Formula, System, Theory, Remark, Result
a-InGaO (In:Ga = 1:5), "Ga atom (bonded to 4 O; 3.95 Å from the defect) at an O vacancy (charge 0; the missing O was bonded to 1 In and 2 Ga; nearest metals Ga at 1.3 Å, Ga at 1.4 Å, In at 2.6 Å, Ga at 3.3 Å and In at 3.7 Å)", LAK on r²SCAN geometries, such values missed their lab check; a learned potential made the glass, ⁷¹Ga C_Q 24.8 MHz
(0001)-oriented wurtzite Ga0.67Sc0.33N between short-circuited aluminum-terminated RuAl(001) electrodes, "8 cation planes thick, ordered alloy with zigzag chains of the rarer cation, CsCl-type RuAl strained to fit the film, abrupt single-domain model", LDA on r²SCAN+rVV10 geometries, not checked against measurements, normal component of the electric field within the film (negative if directed against the polarisation) -0.9 MV/cm
V_O with added N near the a-La2O3/a-SiO2 interface, 0.5 Å into the amorphous La2O3 from interface 1, HISS, one site in one model; the glass itself may hold the carrier; includes a wider rearrangement of the stack; the same calculation in HSE06 missed its lab check, +3/+2 trap level above the valence band edge of amorphous La2O3 0.55 eV
gaseous Cr(CO)4(PH3), name: tetracarbonyl(phosphine)chromium, ωB97M-V without VV10//ωB97X-D3(BJ), -, dipole moment 4.47 D
In2O3 in the amorphous phase, "O atom (bonded to 4 In; 2.49 Å from the defect) at two interstitial H from a split H2 (charge 0; as one H on metal and a hydroxyl; the metals nearest to either H are In at 1.9 Å, In at 2.1 Å, In at 2.6 Å, In at 2.6 Å and In at 3.1 Å)", r2SCAN, such values missed their lab check; a learned potential made the glass; includes a lasting rearrangement of the glass, C_Q(¹⁷O) -0.86 MHz; electric field gradient asymmetry parameter 0.67
otherwise clean (110)-oriented InAs surface, "reaction PH2* → PH* + H* (decomposition of an adsorbed fragment; the group's H moves to a surface As atom that is three or more bonds from its site) at two bonded surface atoms (In-PH2 and As-H), 1.57 nm² cell", transition-state theory on HSE06-D3(BJ)//r²SCAN+rVV10, r2SCAN+rVV10 missed its lab check on barriers; the surface rearranged as it relaxed, "log10 of the rate coefficient for crossing the barrier, in s⁻¹, at 400 °C 0.5; log10 of the rate coefficient for crossing the barrier, in s⁻¹, at 550 °C 2.5; log10 of the rate coefficient for crossing the barrier, in s⁻¹, at 700 °C 3.9"
rock-salt GaN co-doped with 4.17 at.% Sr and 4.17 at.% Hf (cation basis), "stress-free, one quasi-random Ga44Sr2Hf2N48 cell", r2SCAN, the same calculation in r2SCAN+rVV10 missed its lab check, total energy relative to the wurtzite structure 817.0 meV per formula unit
amorphous InGaZnO4 cooled from the melt at 270 K/ps, "O atom (neighbours Ga at 1.82 Å (which has 4 O), Ga at 1.88 Å (4 O), In at 2.28 Å (6 O); 2.59 Å from the defect) at an O vacancy (charge 0; the missing O was bonded to 2 In and 1 Ga; nearest metals In at 1.7 Å, In at 2.1 Å, Ga at 2.4 Å, Ga at 3.1 Å and Ga at 3.4 Å)", r²SCAN with half a core hole, such values missed their lab check; a learned potential made the glass; the structure isn't a minimum in HSE06, E_onset(with defect) − E_onset(without defect) for the same atom's O K-edge absorption -0.12 eV; shift in the center of gravity of the O K-edge absorption relative to the same atom without the defect -0.25 eV